Calculated properties

Zr5Si4 in #193, As_Si (13-fold site), sublattice concentration 1/16 by PBEsol → substitutional energy -0.73 eV
LuAuAl in #157, Y_Lu, sublattice concentration 1/9 by PBEsol → substitutional energy -0.09 eV
CaYNi4Si4 in #65, Au_Ni, sublattice concentration 1/12 by r2SCAN+rVV10 → substitutional energy 0.72 eV
PdPt3S4 in P42/m, Se substituting for S, 1 in 16 by vdW-DF2 (remark: doubtful: it includes the strain energy of another functional's geometry) → substitutional energy 0.49 eV
Cu2HgSiSe2Te2 in #5, S_Te, sublattice concentration 1/8 by PBEsol → substitutional energy -0.55 eV
In5AlAs3Sb3 in Pm, Zn substituting for In (site 4 of 5), 1 in 10 by LDA (remark: doubtful: it includes the strain energy of another functional's geometry) → substitutional energy 0.41 eV
scheelite-type scandium vanadate in #88, Bi_Sc, sublattice concentration 1/8 by r2SCAN → substitutional energy 6.53 eV
Ti3Pd in #223, Cd_Pd, sublattice concentration 1/8 by PBEsol → substitutional energy 1.36 eV
MgTl2CoF6 in #225, Pb_Tl, sublattice concentration 1/6 by PBEsol → substitutional energy 0.02 eV
SnSi7 in #121, Sb_Sn, sublattice concentration 1/4 by SCAN (remark: doubtful: it includes the strain energy of another functional's geometry) → substitutional energy 0.56 eV
hexagonal titanium diboride, Ga_Ti, sublattice concentration 1/8 by LDA (remark: doubtful: it includes the strain energy of another functional's geometry) → substitutional energy 5.68 eV
YPt2Al3 in #164, Zn_Al, sublattice concentration 1/27 by TM (remark: doubtful: it includes the strain energy of another functional's geometry) → substitutional energy 0.45 eV
PdCoO2 delafossite, Ca_Co, sublattice concentration 1/7 by r2SCAN+rVV10 → substitutional energy -1.36 eV
Ag5Al2 in #2, Ga_Al, sublattice concentration 1/8 by PBEsol → substitutional energy 0.22 eV
TaCoTe2 in #14, P_Te (5-fold site), sublattice concentration 1/16 by LDA (remark: doubtful: it includes the strain energy of another functional's geometry) → substitutional energy -0.55 eV
ZrSn2S3Se3 in #156, P_S (site 3 of 3), sublattice concentration 1/12 by r2SCAN+D3(BJ) → substitutional energy 2.16 eV
CaZn in #194, Li_Zn (site 2 of 2), sublattice concentration 1/16 by PBEsol → substitutional energy 0.65 eV
alpha-nickel molybdate, Na_Mo (site 2 of 2), sublattice concentration 1/4 by PBEsol → substitutional energy 7.31 eV
Ca2SnO4 in Pbam, Zr substituting for Sn, 1 in 4 by MACE-MPA-0 (machine-learned potential) → substitutional energy -4.61 eV
Ga2Se2Te in I41md, Sb substituting for Se, 1 in 12 by BEEF-vdW (remark: doubtful: it includes the strain energy of another functional's geometry) → substitutional energy 1.67 eV
Mg5P8 in C2/m, Be substituting for Mg (site 3 of 3), 1 in 20 by r2SCAN → substitutional energy 2.07 eV
Be2H4BNO3F2 in #146, Ge_B, sublattice concentration 1/4 by r2SCAN-L (remark: doubtful: it includes the strain energy of another functional's geometry) → substitutional energy 4.35 eV
Bi3Sb3Se2Te7 in #8, S_Se (next to 1 Bi and 2 Sb), sublattice concentration 1/6 by HSE06+D3(BJ) → substitutional energy 0.02 eV
InGa5AsSb5 in #156, Se_Sb (site 1 of 5), sublattice concentration 1/20 by PET-OMAD-S (machine-learned potential) → substitutional energy -0.42 eV
BaPtGe3 in I4mm, Pd substituting for Pt, 1 in 5 by HSE06 → substitutional energy 0.38 eV
A15 Nb3Ir, Sb_Ir, sublattice concentration 1/8 by PBEsol → substitutional energy 0.91 eV
La2Rh3Zn in #166, In_Zn, sublattice concentration 1/4 by PET-MAD-S 1.6 (machine-learned potential) → substitutional energy 0.02 eV
Mg2Rh5GaB2 in P4/mbm, C substituting for B, 1 in 8 by r2SCAN+SOC (remark: doubtful: it includes the strain energy of another functional's geometry) → substitutional energy 1.87 eV
Mg9Si5 in #176, Bi_Si (site 3 of 3), sublattice concentration 1/10 by AM05 (remark: doubtful: it includes the strain energy of another functional's geometry) → substitutional energy 0.07 eV
Hf6ZrN7 in #12, C_N (site 3 of 4), sublattice concentration 1/21 by PBEsol → substitutional energy 1.32 eV
Ag6GeSO8 in I41/amd, Te substituting for Ag (5-fold site), 1 in 12 by r2SCAN+D3(BJ)-ATM → substitutional energy 0.20 eV
epsilon-indium monoselenide, Cd_Se (site 1 of 2), sublattice concentration 1/16 by r2SCAN+D3(BJ) (remark: doubtful) → substitutional energy 2.82 eV